trigonal Tl$_{3}$In$_{5}$Te$_{4}$ (P3m1, #156) by PET-OMAD-S (machine-learned potential) -> shear sound speed (polycrystalline) 1.288 km/s, Debye temperature derived from elastic moduli 136.2 K
orthorhombic TaTiW$_{4}$Re$_{8}$ (Amm2, #38) by MACE-MPA-0 (machine-learned potential) -> shear sound speed (polycrystalline) 2.366 km/s, Debye temperature derived from elastic moduli 318.3 K
monoclinic Mn$_{2}$Cr$_{3}$WB$_{8}$ (C2, #5) by PET-OMat-S (machine-learned potential) -> shear sound speed (polycrystalline) 4.566 km/s, Debye temperature derived from elastic moduli 743.6 K
tetragonal V$_{3}$Mn$_{2}$Fe (P4/mmm, #123) by PBEsol -> shear sound speed (polycrystalline) 3.799 km/s, Debye temperature derived from elastic moduli 562.3 K
tetragonal Sr$_{4}$SbAsBr$_{2}$ (I$\bar{4}$m2, #119) by vdW-DF2 -> shear sound speed (polycrystalline) 2.075 km/s, Debye temperature derived from elastic moduli 206.8 K
monoclinic AlGa$_{3}$S$_{4}$Se$_{2}$ (Cm, #8) by PET-OMat-S (machine-learned potential) -> shear sound speed (polycrystalline) 2.346 km/s, Debye temperature derived from elastic moduli 261.5 K
ScNbPt2Sn2 (Pmn21) by PBEsol -> shear sound speed (polycrystalline) 2.489 km/s, Debye temperature derived from elastic moduli 302.9 K
SrPdIn2Ga2 (Cmc21) by r2SCAN -> shear sound speed (polycrystalline) 1.949 km/s, Debye temperature derived from elastic moduli 229.9 K
Cd5STe3Se (Pm) by PET-OMat-S (machine-learned potential) -> shear sound speed (polycrystalline) 1.624 km/s, Debye temperature derived from elastic moduli 169.4 K
Cd2Zn8Se7STe2 (C2) by Stillinger-Weber (force field) -> shear sound speed (polycrystalline) 2.308 km/s, Debye temperature derived from elastic moduli 264.7 K
Ag3Zn6GaB2O12 (I222) by MACE-MPA-0 (machine-learned potential) -> shear sound speed (polycrystalline) 2.671 km/s, Debye temperature derived from elastic moduli 395.2 K
tetragonal Rb$_{2}$K$_{2}$Mg$_{4}$Bi$_{3}$Sb (I4mm, #107) by PET-OMAD-S (machine-learned potential) -> shear sound speed (polycrystalline) 1.633 km/s, Debye temperature derived from elastic moduli 167.3 K
Mg5Zr2Ta2 (Immm) by PET-OMAD-S (machine-learned potential) -> shear sound speed (polycrystalline) 2.307 km/s, Debye temperature derived from elastic moduli 277.7 K
tetragonal V$_{5}$MnFe$_{4}$ (P4/mmm, #123) by r2SCAN (remark: doubtful) -> shear sound speed (polycrystalline) 3.806 km/s, Debye temperature derived from elastic moduli 531.2 K
monoclinic Ti$_{2}$TaSiGe$_{5}$ (C2, #5) by PET-OMAD-S (machine-learned potential) -> shear sound speed (polycrystalline) 3.426 km/s, Debye temperature derived from elastic moduli 454.4 K
Zr3Te2Se (R32) by PET-OMAD-S (machine-learned potential) -> shear sound speed (polycrystalline) 2.939 km/s, Debye temperature derived from elastic moduli 345.6 K
Nb3Ag (Fm-3m) by PBEsol -> shear sound speed (polycrystalline) 2.008 km/s, Debye temperature derived from elastic moduli 261.6 K
orthorhombic Ba$_{6}$Au$_{3}$SbAs$_{2}$ (Immm, #71) by PBE0-1/3 -> shear sound speed (polycrystalline) 1.771 km/s, Debye temperature derived from elastic moduli 182.5 K
Sr2Cu2BiSb (C2/m) by PET-OMat-S (machine-learned potential) -> shear sound speed (polycrystalline) 2.126 km/s, Debye temperature derived from elastic moduli 232.9 K
Ru4Ir3RhCo2 (C2) by PET-OMat-S (machine-learned potential) -> shear sound speed (polycrystalline) 3.394 km/s, Debye temperature derived from elastic moduli 471.1 K
orthorhombic Mn$_{3}$Fe$_{2}$Co$_{3}$ (Pmm2, #25) by MACE-MPA-0 (machine-learned potential) -> shear sound speed (polycrystalline) 3.102 km/s, Debye temperature derived from elastic moduli 465.1 K
orthorhombic RuInPb (Imma, #74) by PBEsol -> shear sound speed (polycrystalline) 1.883 km/s, Debye temperature derived from elastic moduli 224.0 K
tetragonal HfZrZn$_{2}$Ga$_{4}$ (I4/mmm, #139) by PET-OMat-S (machine-learned potential) -> shear sound speed (polycrystalline) 2.543 km/s, Debye temperature derived from elastic moduli 328.7 K
orthorhombic Ba$_{3}$SrZr$_{2}$S$_{4}$Te$_{4}$ (Amm2, #38) by PET-OMat-S+D3(BJ) (machine-learned potential) -> shear sound speed (polycrystalline) 2.027 km/s, Debye temperature derived from elastic moduli 216.1 K
orthorhombic Ir$_{2}$Ni$_{10}$Cu$_{3}$Au (Pmmm, #47) by SevenNet-l3i5 (machine-learned potential) -> shear sound speed (polycrystalline) 2.396 km/s, Debye temperature derived from elastic moduli 350.8 K
Sc3TiNiPd3 (C2/c) by PET-OMat-S (machine-learned potential) -> shear sound speed (polycrystalline) 2.183 km/s, Debye temperature derived from elastic moduli 284.2 K
Nb2VC2 (P4/mbm) by HSE06 -> shear sound speed (polycrystalline) 4.493 km/s, Debye temperature derived from elastic moduli 671.3 K
orthorhombic Nb$_{2}$MoSiGe (Pmc2$_{1}$, #26) by PET-OMat-S (machine-learned potential) -> shear sound speed (polycrystalline) 3.493 km/s, Debye temperature derived from elastic moduli 459.4 K
tetragonal Y$_{6}$Ag$_{4}$AlGa (I4/mmm, #139) by PET-OMat-S (machine-learned potential) -> shear sound speed (polycrystalline) 2.183 km/s, Debye temperature derived from elastic moduli 252.2 K
tetragonal Ti$_{8}$MoWRh$_{6}$ (I4/mmm, #139) by PET-MAD-S 1.6 (machine-learned potential) -> shear sound speed (polycrystalline) 2.354 km/s, Debye temperature derived from elastic moduli 319.5 K
tetragonal ZrSc$_{2}$Sn (P4/mmm, #123) by r2SCAN -> shear sound speed (polycrystalline) 2.633 km/s, Debye temperature derived from elastic moduli 309.9 K
orthorhombic Ba$_{4}$TeSeH$_{4}$ (Cmmm, #65) by PET-MAD-S 1.6+D3(BJ) (machine-learned potential) -> shear sound speed (polycrystalline) 2.044 km/s, Debye temperature derived from elastic moduli 230.5 K